First-principles data

We ran transition-state theory on optB88-vdW//r2SCAN+rVV10 on the reaction CoCp(CO)2 → Co(CO)2* + C5H5* (CoCp(CO)2 = dicarbonyl(cyclopentadienyl)cobalt) on bare TiN(100) (1.16 nm² cell, gas at 10 Pa) (remark: r2SCAN+rVV10 missed its lab check on sticking probabilities; a higher saddle may lie on the way; a lower path may exist; the saddle may be that of another motion) and found that its log10 of the reverse rate constant in s⁻¹ at 250 °C is 11.6.